DFT results

(001)-oriented anatase TiO2 after surface hydroxylation (4.7 × 10¹⁴ terminal OH groups/cm²), Si atom (bonded to 4 Cl, and to O of the surface) of intact adsorbed SiCl4, θ = 0.78 nm⁻² | r2SCAN ΔSCF on r2SCAN+rVV10 geometries (remark: its lab check passed, but had no case like this; the real surface's full reconstruction is left out) | Si 2p3/2 core ionization energy (relative to the vacuum level of the surface with no adsorbate, calibrated using one experimental peak): 108.79 eV
clean monoclinic HfO2(001) slab, Si atom (in H5Si2; bonded to 2 H and Si, and to O of the surface) of reacted Si2H6 (split into H5Si2 (on Hf and O) and H (on Hf)), θ = 0.95 nm⁻² | PBEsol ΔSCF on r2SCAN+rVV10 geometries (remark: its lab check passed, but had no case like this; the surface is metastable, as it has a lower form; other products may be lower) | Si 2p3/2 core ionization energy (relative to the vacuum level of the surface with no adsorbate, calibrated using one experimental peak): 106.98 eV
bare β-Si3N4(0001), Si atom (bonded to 2 H and 2 N, and to N of the surface) of intact adsorbed SiH2(NHtBu)2, coverage 0.67 per nm² | r2SCAN ΔSCF on r2SCAN+rVV10 geometries (remark: its lab check passed, but had no case like this; the surface is metastable, as it has a lower form; partly dissociated, with a bond stretched by over 18%; at best metastable, as a reacted form is lower) | Si 2p3/2 core ionization energy (relative to the vacuum level of the surface with no adsorbate, calibrated using one experimental peak): 106.69 eV | ΔBE(Si 2p3/2) vs. the substrate peak: -0.12 eV | initial-state contribution to the Si 2p3/2 core-level shift relative to the substrate peak: -0.21 eV | relaxation contribution to the Si 2p3/2 chemical shift with respect to the substrate peak: 0.09 eV
(100)-oriented Si0.5Ge0.5 with a bare surface (tilted dimers, p(2×2) superstructure), surface Si atom (bonded to 3 Ge, and to Br of the adsorbate; 0.5 Å below the adsorbate-free surface's top heavy atom) beside reacted HBr (split into Br (on Si) and H (on Ge)), θ = 0.82 nm⁻² | HSE06 ΔSCF on r2SCAN+rVV10 geometries (remark: its lab check passed, but had no case like this; one random arrangement of the alloy; other products may be lower) | Si 2p3/2 core ionization energy (relative to the vacuum level of the surface with no adsorbate, calibrated using one experimental peak): 104.94 eV | ΔBE(Si 2p3/2) vs. the substrate peak: 0.72 eV
pristine p(2×2)-reconstructed Si(100) with buckled dimers, surface Si atom (bonded to 3 Si, and to N of the adsorbate; 0.5 Å below the adsorbate-free surface's top heavy atom) beside intact adsorbed EtNH2, θ = 0.85 nm⁻² | r2SCAN ΔSCF on r2SCAN+rVV10 geometries | Si 2p3/2 core ionization energy (relative to the vacuum level of the surface with no adsorbate, calibrated using one experimental peak): 104.97 eV | ΔBE(Si 2p3/2) vs. the substrate peak: 0.73 eV | initial-state contribution to the Si 2p3/2 core-level shift relative to the substrate peak: 0.57 eV | relaxation contribution to the Si 2p3/2 chemical shift with respect to the substrate peak: 0.16 eV
bare GaAs(110), Si atom (bonded to 4 O) of intact adsorbed Si(OEt)4, coverage 0.74 per nm² | r2SCAN ΔSCF on r2SCAN+rVV10 geometries (remark: its lab check passed, but had no case like this) | Si 2p3/2 core ionization energy (relative to the vacuum level of the surface with no adsorbate, calibrated using one experimental peak): 108.32 eV
alpha-quartz SiO2(0001) bearing 9.7 geminal silanol groups per square nanometer, Si atom (in SiH3; bonded to 3 H, and to O of the surface) of the adsorbed product of the step O-H* + SiH3(NiPr2) → O-SiH3* + HNiPr2, θ = 0.70 nm⁻² | PBEsol ΔSCF on r2SCAN+rVV10 geometries (remark: its lab check passed, but had no case like this; the product may have lower forms) | Si 2p3/2 core ionization energy (relative to the vacuum level of the surface with no adsorbate, calibrated using one experimental peak): 107.26 eV | ΔBE(Si 2p3/2) vs. the substrate peak: -1.17 eV
pristine Al(111), Si atom (in SiH2; bonded to 2 H, and to 2 Al of the surface) of the adsorbed product of the step SiH3* → SiH2* + H* (earlier: SiH4 dissociates at its bond to H), θ = 0.91 nm⁻² | r2SCAN ΔSCF on r2SCAN+rVV10 geometries (remark: its lab check passed, but had no case like this; the product may have lower forms) | Si 2p3/2 binding energy (referenced to the Fermi level, calibrated to one measured line): 98.80 eV
hydroxylated α-Al2O3(0001), with 15.3 bridging OH per nm², Si atom (in a molecule with no bond to the surface; bonded to 3 O and C) of intact adsorbed (3-aminopropyl)triethoxysilane, coverage 0.73 per nm² | PBEsol ΔSCF on r2SCAN+rVV10 geometries (remark: its lab check passed, but had no case like this) | Si 2p3/2 core ionization energy (relative to the vacuum level of the surface with no adsorbate, calibrated using one experimental peak): 106.54 eV
hydroxyl-covered hexagonal La2O3(0001) bearing 10.0 OH groups per square nanometer, Si atom (in Cl5Si2; bonded to 2 Cl and Si, and to O of the surface) of the adsorbed product of the step O-H* + Si2Cl6 → O-Si(SiCl3)Cl2* + HCl (SiCl3 = trichlorosilyl), θ = 0.83 nm⁻² | PBEsol ΔSCF on r2SCAN+rVV10 geometries (remark: its lab check passed, but had no case like this; one of several forms of this termination; the surface is metastable, as it has a lower form; the product may have lower forms; a little less sure, as it converged slowly) | Si 2p3/2 core ionization energy (relative to the vacuum level of the surface with no adsorbate, calibrated using one experimental peak): 105.34 eV
CoSi2(111) without adsorbates, its outer trilayer consisting of one Co plane between two Si planes, surface Si atom (bonded to 3 Co and 3 Si, and to C of the adsorbate; level with the adsorbate-free surface's top heavy atom) beside reacted AlMeCl2 (split into AlCl2 (on Co) and CH3 (on Si)), θ = 0.91 nm⁻² | r2SCAN ΔSCF on r2SCAN+rVV10 geometries (remark: its lab check passed, but had no case like this; other products may be lower) | Si 2p3/2 binding energy (referenced to the Fermi level, calibrated to one measured line): 98.94 eV | ΔBE(Si 2p3/2) vs. the substrate peak: -0.45 eV | initial-state contribution to the Si 2p3/2 core-level shift relative to the substrate peak: -0.46 eV | relaxation contribution to the Si 2p3/2 chemical shift with respect to the substrate peak: 0.01 eV
clean (10-10) surface of GaN, Si atom (in H2ISi; bonded to 2 H and I, and to N of the surface) of reacted SiH2I2 (split into H2ISi (on Ga and N) and I (on Ga)), θ = 1.01 nm⁻² | r2SCAN ΔSCF on r2SCAN+rVV10 geometries (remark: its lab check passed, but had no case like this; other products may be lower) | Si 2p3/2 core ionization energy (relative to the vacuum level of the surface with no adsorbate, calibrated using one experimental peak): 106.47 eV
pristine β-Ga2O3(010), Si atom (in Cl4Si2; bonded to 2 Cl and Si, and to O of the surface; Si-Cl 2.05 to 2.09 Å, Si-Si 2.36 Å, Si-surface O 1.64 Å) of reacted Si2Cl6 (split into Cl4Si2 (on O) and 2 × Cl (on Ga)), θ = 0.73 nm⁻² | PBEsol ΔSCF on r2SCAN+rVV10 geometries (remark: its lab check passed, but had no case like this; the surface is metastable, as it has a lower form; other products may be lower) | Si 2p3/2 core ionization energy (relative to the vacuum level of the surface with no adsorbate, calibrated using one experimental peak): 107.62 eV
bare C54-TiSi2(001), surface Si atom (bonded to Si and 4 Ti, and to Mo of the adsorbate; 0.1 Å below the adsorbate-free surface's top heavy atom; one of 2 alike) beside intact adsorbed MoCl5, coverage 0.64 per nm² | RPBE ΔSCF on r2SCAN+rVV10 geometries (remark: its lab check passed, but had no case like this; the thin slab distorts; the surface is metastable, as it has a lower form; at best metastable, as a reacted form is lower) | Si 2p3/2 binding energy (referenced to the Fermi level, calibrated to one measured line): 99.27 eV | ΔBE(Si 2p3/2) vs. the substrate peak: 0.20 eV
bare Cu(100), Si atom (bonded to 3 C and Cl) of intact adsorbed SiMe3Cl, coverage 0.99 per nm² | RPBE ΔSCF on r2SCAN+rVV10 geometries (remark: its lab check passed, but had no case like this; the hole is probably overscreened in this small cell) | Si 2p3/2 binding energy (referenced to the Fermi level, calibrated to one measured line): 101.54 eV
bare 4H-SiC(11-20), surface Si atom (bonded to 3 C, and to C of the adsorbate; 0.1 Å above the adsorbate-free surface's top heavy atom) beside reacted SiMe3Cl (split into C2H6ClSi (on C and Si) and CH3 (on Si)), coverage 0.93 per nm² | PBEsol ΔSCF on r2SCAN+rVV10 geometries (remark: its lab check passed, but had no case like this; other products may be lower) | Si 2p3/2 core ionization energy (relative to the vacuum level of the surface with no adsorbate, calibrated using one experimental peak): 105.43 eV | ΔBE(Si 2p3/2) vs. the substrate peak: -0.14 eV
pristine p(2×2)-reconstructed Ge(100) with buckled dimers, Si atom (in Cl2Si; bonded to 2 Cl, and to 2 Ge of the surface) of the adsorbed product of the step SiCl3* → SiCl2* + Cl* (earlier: Si2Cl6 dissociates at its bond to SiCl3; SiCl3 = trichlorosilyl), θ = 0.78 nm⁻² | PBEsol ΔSCF on r2SCAN+rVV10 geometries (remark: its lab check passed, but had no case like this; the product may have lower forms) | Si 2p3/2 core ionization energy (relative to the vacuum level of the surface with no adsorbate, calibrated using one experimental peak): 105.81 eV
pristine Pt(111), Si atom (in H3NSi3; bonded to H and N, and to 3 Pt of the surface; one of 3 alike) of reacted trisilylamine (split into H3NSi3 (on Pt) and 6 × H (on Pt)), θ = 0.94 nm⁻² | PBEsol ΔSCF on r2SCAN+rVV10 geometries (remark: its lab check passed, but had no case like this; other products may be lower) | Si 2p3/2 binding energy (referenced to the Fermi level, calibrated to one measured line): 100.20 eV
clean (100) surface of TiN, Si atom (bonded to 3 H and N, and to N of the surface) of intact adsorbed SiH3(NMe2), θ = 0.86 nm⁻² | RPBE ΔSCF on r2SCAN+rVV10 geometries (remark: its lab check passed, but had no case like this) | Si 2p3/2 binding energy (referenced to the Fermi level, calibrated to one measured line): 101.56 eV
pristine Co(0001), Si atom (in C5H16NSi2; bonded to N and 3 C) of reacted SiMe3(NHSiMe3) (split into C5H16NSi2 (on Co) and CH3 (on Co)), θ = 0.68 nm⁻² | PBEsol ΔSCF on r2SCAN+rVV10 geometries (remark: its lab check passed, but had no case like this; other products may be lower) | Si 2p3/2 binding energy (referenced to the Fermi level, calibrated to one measured line): 100.59 eV
pristine Mo(110), Si atom (bonded to 3 H, and to 3 Mo of the surface) of intact adsorbed SiH3, θ = 0.89 nm⁻² | PBEsol ΔSCF on r2SCAN+rVV10 geometries (remark: its lab check passed, but had no case like this; at best metastable, as a reacted form is lower) | Si 2p3/2 binding energy (referenced to the Fermi level, calibrated to one measured line): 99.78 eV